clean NiSi(010) (Pnma setting, b the shortest axis), surface Ni atom (bonded to 4 Si, and to O of the adsorbate; 0.2 Å above the adsorbate-free surface's top heavy atom) beside intact adsorbed Ti(OiPr)4, adsorbed at a surface density of 0.44 × 10¹⁴ per cm² | r2SCAN ΔSCF on r2SCAN+rVV10 geometries (remark: its lab check passed, but had no case like this; the thin slab distorts; the surface is metastable, as it has a lower form; partly dissociated, with a bond stretched by over 18%) | core-level Ni 2p3/2 binding-energy shift (relative to the substrate's own line) -0.75 eV | initial-state part of the Ni 2p3/2 shift (relative to the substrate's own line) -0.70 eV | final-state (screening) part of the Ni 2p3/2 shift (relative to the substrate's own line) -0.05 eV